{"formula": "PdIn2 intermetallic", "sg": "Fm-3m", "case": "(1 1 1) face", "xc": "PET-MAD, on a structure that it relaxed and DFT didn't", "H adsorption energy from a machine-learned potential (structure relaxed with the same potential) [eV]": -0.01, "MLIP adsorption energy of CO (MLIP-relaxed structure) [eV]": -0.64, "ΔE_ads(H) − ΔE_ads(CO) (MLIP energies, MLIP-relaxed geometry) [eV]": 0.63}
{"formula": "LaPtSi (lanthanum platinum silicide)", "sg": "I41md", "case": "(1 1 2) face", "xc": "learned potential, on a structure that it relaxed and DFT didn't", "H adsorption energy from a machine-learned potential (structure relaxed with the same potential) [eV]": -0.55, "MLIP adsorption energy of CH3 (MLIP-relaxed structure) [eV]": 0.04, "ΔE_ads(H) − ΔE_ads(CH3) (MLIP energies, MLIP-relaxed geometry) [eV]": -0.59}
{"formula": "NiAs-type NiBi", "sg": "P63/mmc", "case": "(10-10) surface", "xc": "learned potential, on a structure that it relaxed and DFT didn't", "H adsorption energy from a machine-learned potential (structure relaxed with the same potential) [eV]": -0.33, "O adsorption energy from a machine-learned potential (structure relaxed with the same potential) [eV]": 1.21, "difference in adsorption energies E_ad(H) − E_ad(O) predicted by an ML potential on its own relaxed structures [eV]": -1.54}
{"formula": "PaHg3 intermetallic", "sg": "Fm-3m", "case": "(1 1 0) face", "xc": "PET-MAD, on a structure that it relaxed and DFT didn't", "H adsorption energy from a machine-learned potential (structure relaxed with the same potential) [eV]": -0.18}
{"formula": "ordered CoGa0.5Al0.5", "sg": "Fm-3m", "case": "(2 1 0) face", "xc": "learned potential, on a structure that it relaxed and DFT didn't", "H adsorption energy from a machine-learned potential (structure relaxed with the same potential) [eV]": -0.68, "MLIP adsorption energy of CH3 (MLIP-relaxed structure) [eV]": -0.01, "ΔE_ads(H) − ΔE_ads(CH3) (MLIP energies, MLIP-relaxed geometry) [eV]": -0.67}
{"formula": "PaPd2Sn intermetallic", "sg": "Fm-3m", "case": "(1 1 0) face", "xc": "PET-MAD, on a structure that it relaxed and DFT didn't", "H adsorption energy from a machine-learned potential (structure relaxed with the same potential) [eV]": -0.46}
{"formula": "Hf2PdZn2 intermetallic", "sg": "I4/mmm", "case": "(0 0 1) face", "xc": "PET-MAD, on a structure that it relaxed and DFT didn't", "H adsorption energy from a machine-learned potential (structure relaxed with the same potential) [eV]": -0.09, "MLIP adsorption energy of CO (MLIP-relaxed structure) [eV]": -0.82, "ΔE_ads(H) − ΔE_ads(CO) (MLIP energies, MLIP-relaxed geometry) [eV]": 0.74}
{"formula": "TaW3B4 (tantalum tungsten boride)", "sg": "Amm2", "case": "(0 0 1) face", "xc": "learned potential, on a structure that it relaxed and DFT didn't", "H adsorption energy from a machine-learned potential (structure relaxed with the same potential) [eV]": -0.23, "MLIP adsorption energy of OH (MLIP-relaxed structure) [eV]": -0.58, "ΔE_ads(H) − ΔE_ads(OH) (MLIP energies, MLIP-relaxed geometry) [eV]": 0.35}
{"formula": "NiGe2 (nickel germanide)", "sg": "Cmce", "case": "(1 1 0) face", "xc": "learned potential, on a structure that it relaxed and DFT didn't", "H adsorption energy from a machine-learned potential (structure relaxed with the same potential) [eV]": -0.04, "MLIP adsorption energy of CO (MLIP-relaxed structure) [eV]": -1.08, "ΔE_ads(H) − ΔE_ads(CO) (MLIP energies, MLIP-relaxed geometry) [eV]": 1.04}
{"formula": "NdNiSb2 (neodymium nickel antimonide)", "sg": "P4/nmm", "case": "(1 0 1) face", "xc": "learned potential, on a structure that it relaxed and DFT didn't", "H adsorption energy from a machine-learned potential (structure relaxed with the same potential) [eV]": -0.60, "MLIP adsorption energy of CH3 (MLIP-relaxed structure) [eV]": 0.27, "ΔE_ads(H) − ΔE_ads(CH3) (MLIP energies, MLIP-relaxed geometry) [eV]": -0.87}
{"formula": "PtPb", "sg": "P63/mmc", "case": "(10-10) surface", "xc": "PET-MAD, on a structure that it relaxed and DFT didn't", "H adsorption energy from a machine-learned potential (structure relaxed with the same potential) [eV]": -0.49, "MLIP adsorption energy of CO (MLIP-relaxed structure) [eV]": -1.27, "ΔE_ads(H) − ΔE_ads(CO) (MLIP energies, MLIP-relaxed geometry) [eV]": 0.78}
{"formula": "LaCo2As2 (lanthanum cobalt arsenide)", "sg": "I4/mmm", "case": "(0 0 1) face", "xc": "learned potential, on a structure that it relaxed and DFT didn't", "H adsorption energy from a machine-learned potential (structure relaxed with the same potential) [eV]": -0.33, "N adsorption energy from a machine-learned potential (structure relaxed with the same potential) [eV]": -0.18, "difference in adsorption energies E_ad(H) − E_ad(N) predicted by an ML potential on its own relaxed structures [eV]": -0.14}